First-principles data

When an O atom (bonded to 1 In, 1 Ga and 2 Zn; to 1 In, 1 Ga and 1 Zn without the defect; 2.92 Å from the defect) at an O vacancy (charge 0; the missing O was bonded to 1 In, 1 Ga and 2 Zn; nearest metals Ga at 1.5 Å, Zn at 1.8 Å, In at 2.3 Å, Zn at 2.6 Å and Ga at 3.4 Å) in amorphous InGaZnO4 (cooled at 270 K/ps) is calculated with HSE06 on r2SCAN geometries (remark: such values missed their lab check; a learned potential made the glass; the structure isn't a minimum in HSE06; includes a lasting rearrangement of the glass), the C_Q(¹⁷O) is -2.05 MHz.